Calculations on orthorhombic V$_{2}$HfO [Cmmm, no. 65] with DFT-PBEsol yield a lowest optical phonon at the zone centre (negative if imaginary) of 93.77 cm⁻¹.
With DFT-PBEsol, we obtain for tetragonal Cd$_{3}$BeSe$_{4}$ [I-42m, no. 121] a lowest optical phonon at the zone centre (negative if imaginary) of 47.76 cm⁻¹.
With DFT-r2SCAN, we obtain for orthorhombic BiInCdMg [Pmmm, no. 47] (-2.4% uniaxial strain along [001]) a lowest optical phonon at the zone centre (negative if imaginary) of -32.88 cm⁻¹.
With PET-OMat-S (machine-learned potential), we obtain for CoNi2Ag [R-3m] a lowest optical phonon at the zone centre (negative if imaginary) of 67.74 cm⁻¹.